DFT results

tetragonal Y2O2Te (I4/mmm), at 5 GPa by r²SCAN => lowest ω_opt(Γ) (< 0 if imaginary) 86.50 cm^-1, directionally averaged lattice thermal conductivity κL at 300 K 9.405 W/(m·K), κph(300 K) perpendicular to the c axis 11.64 W/(m·K), lattice thermal conductivity (κxx + κyy + κzz)/3 at 300 K with one isotope per element 9.566 W/(m·K)
monoclinic SrZrP2O8 (C2/m) by r2SCAN+D3(BJ) => lowest ω_opt(Γ) (< 0 if imaginary) -44.73 cm^-1, mean electronic dielectric constant ε∞ 2.920, directionally averaged long-wavelength refractive index 1.709
BaSrW2O8 (I-4m2) by HSE06 => lowest ω_opt(Γ) (< 0 if imaginary) 62.68 cm^-1
V3TaRu2 (P4/mmm) by PBEsol => lowest ω_opt(Γ) (< 0 if imaginary) 76.30 cm^-1, ρab (phonon-limited, 300 K) 52.45 μΩ·cm, phonon-limited electrical resistivity ρc at 300 K 65.81 μΩ·cm, electron-phonon coupling parameter 1.218, 300 K electron mean free path 2.619 nm
rhombohedral Ti3S3Se2Te (R3), on the lattice of Hf3S3Se2Te by HSE06+D3(BJ) => lowest ω_opt(Γ) (< 0 if imaginary) 88.89 cm^-1
tetragonal NbNi2In (P4/mmm) by PBEsol => lowest ω_opt(Γ) (< 0 if imaginary) 100.4 cm^-1
ScZrRuPt (F-43m), +2% biaxial strain in the (001) plane by PBEsol => lowest ω_opt(Γ) (< 0 if imaginary) 111.3 cm^-1
BaCdPb (P63/mmc) by HSE06 => lowest ω_opt(Γ) (< 0 if imaginary) -28.80 cm^-1